According to r²SCAN+U, SrBi3Fe3TiO12 (R3) has a maximum local magnetic moment of 3.95 μB, a magnetization of 0.00 T and a min(E_non-FM) − EFM of -147 meV per magnetic atom.
At the r²SCAN+U level, PbCu3Mg3Cd2V6O24 (P1) (remark: the magnetic order is undecided) shows a maximum local magnetic moment of 0.73 μB, a magnetization of 0.02 T and a min(E_non-FM) − EFM of -12 meV per magnetic atom.
At the r2SCAN level, HfMoMn (Imma) shows a maximum local magnetic moment of 2.53 μB, a magnetization of 0.00 T, an abs(P(EF)) of 0.00 % and a min(E_non-FM) − EFM of -64 meV per magnetic atom.
At the r2SCAN level, CdMn2O4 (I41/amd) shows a maximum local magnetic moment of 3.25 μB, a magnetization of 0.00 T and a min(E_non-FM) − EFM of -61 meV per magnetic atom.
According to r²SCAN+rVV10, MnFeP2 (Pmc21) has a maximum local magnetic moment of 2.00 μB, a magnetization of 0.00 T, an abs(P(EF)) of 0.00 % and a min(E_non-FM) − EFM of -61 meV per magnetic atom.
According to r2SCAN, Fe5Ga2Si (I4/mmm) has a maximum local magnetic moment of 2.63 μB, a magnetization of 0.00 T, an abs(P(EF)) of 0.00 % and a min(E_non-FM) − EFM of -37 meV per magnetic atom.
According to r²SCAN+U, orthorhombic La2CuO4 has a maximum local magnetic moment of 0.60 μB, a magnetization of 0.00 T and a min(E_non-FM) − EFM of -181 meV per magnetic atom. In experiments on it, the ordered moment is 0.5 μB (for Cu, approximate value).
At the r2SCAN level, Mn6Co6Ga3Ge (R3m) shows a maximum local magnetic moment of 3.37 μB, a magnetization of 0.79 T, an abs(P(EF)) of 79 % and a min(E_non-FM) − EFM of -74 meV per magnetic atom.
According to vdW-DF3-opt2, K2N2Cl (C2/m) (remark: the magnetic order is undecided) has a maximum local magnetic moment of 0.07 μB, a magnetization of 0.05 T, an abs(P(EF)) of 11 % and a min(E_non-FM) − EFM of 1 meV per magnetic atom.
At the r2SCAN level, Y3Co (Pnma) shows a maximum local magnetic moment of 0.99 μB, a magnetization of 0.00 T, an abs(P(EF)) of 0.00 % and a min(E_non-FM) − EFM of -19 meV per magnetic atom.
According to r²SCAN+U, Li2Al2CrSbO8 (Cm) has a maximum local magnetic moment of 2.37 μB, a magnetization of 0.00 T and a min(E_non-FM) − EFM of -30 meV per magnetic atom.
At the r2SCAN level, Y2FeSi2 (C2/m) shows a maximum local magnetic moment of 2.40 μB, a magnetization of 0.00 T, an abs(P(EF)) of 0.00 % and a min(E_non-FM) − EFM of -72 meV per magnetic atom.
At the r²SCAN+U level, YCu2O4 (C2/c) shows a maximum local magnetic moment of 0.64 μB, a magnetization of 0.00 T and a min(E_non-FM) − EFM of -2 meV per magnetic atom.
According to r2SCAN, LiSc5In3 (P63/mcm) (remark: the magnetic order is undecided) has a maximum local magnetic moment of 0.26 μB, a magnetization of 0.00 T, an abs(P(EF)) of 0.00 % and a min(E_non-FM) − EFM of 0.0 meV per magnetic atom.
At the r²SCAN+U level, GaVO3 (P63/mmc) (remark: the magnetic order is undecided) shows a maximum local magnetic moment of 1.62 μB, a magnetization of 0.45 T and a min(E_non-FM) − EFM of 0.0 meV per magnetic atom.
At the r2SCAN level, Sc2Mo (P4/nmm) (remark: the magnetic order is undecided) shows a maximum local magnetic moment of 0.40 μB, a magnetization of 0.11 T, an abs(P(EF)) of 23 % and a min(E_non-FM) − EFM of 2 meV per magnetic atom.